DFT results

| compound | symmetry | method | cell volume per atom [Å³/atom] |
|---|---|---|---|
| Sr₂PbSiCl₂ | No. 15 | r2SCAN | 31.6 |
| PbB₂ZrS₅O | No. 1 | r2SCAN | 20.5 |